[r²SCAN] hexagonal lanthanum(III) oxide, tin substituting for lanthanum (Sn(La)), O site (4 × La, 2.37–2.45 Å), q = +1 (remark: such values missed their lab check, which had only other elements): mean initial-state La 3d binding energy shift of 3 atoms at 2.6 Å from the defect centre, relative to the pristine crystal = 0.08 eV, La 3d XPS binding energy shift from the pristine host (initial-state approximation, one atom 4.2 Å away from the defect center) = 0.04 eV, mean initial-state La 3d binding energy shift of 2 atoms at 4.3 Å from the defect centre, relative to the pristine crystal = 0.29 eV, La 3d XPS binding energy shift from the pristine host (initial-state approximation, one atom 5.4 Å away from the defect center) = -0.13 eV